Formula; Symmetry; Case; Method; Unit-cell parameter a [Å]; c-axis length [Å]; Mean dopant-site bond length (CN = 14) [Å]; Volume change per atom [%]
Mo2 Ni1 Ti3; P4/mmm; point defect Cr_Mo, 1 in every 8 substituted; r2SCAN meta-GGA; 3.123; 9.176; 2.879; -0.215